Simulation summary

| crystal | symmetry | system | theory | remark | result |
|---|---|---|---|---|---|
| Hf₃NbO₈ | #25 | - | DFT-PBE | doubtful | mean density of states in a window of roughly ±0.4 eV centred on E_F 0.303 states/eV per atom |
| CdZn4Te5 | I-4m2 | - | DFT-PBE | - | formation energy from the elements -0.5 eV per atom |
| WReS₄ | - | two-dimensional (2D) nanosheet | DFT-PBE | - | formation energy from the elements -0.5 eV per atom |
| ordered In₀.₇₅Al₀.₂₅P₀.₇₅As₀.₂₅ | #156 | uniaxial strain ∥ [0001]: +1.5%, transverse dimensions constant | DFT (LDA) | doubtful: the gap is so narrow that the bands may be inverted | CBM effective mass 0.04 mₑ |
| Fe₉Pt₂Co | #123 | - | EAM (force field) | - | minimum optical phonon frequency ω_min at the Γ point (imaginary modes negative) 102.1 cm^-1 |
| KBiHf₂O₆ | #121 | - | DFT-PBEsol | - | CBM effective mass 0.45 mₑ |
| As2Se3 | - | sheet, +1.2% uniaxial strain in its plane, at right angles to a shortest lattice vector | PBE0@PBE | - | computed minimum direct energy gap 1.952 eV |
| ordered Mg₀.₅Hg₀.₅Se₀.₅Te₀.₅ | #160 | - | DFT-PBE | doubtful: the gap is so narrow that the bands may be inverted | harmonic average of the effective mass of holes over crystal directions 0.077 mₑ |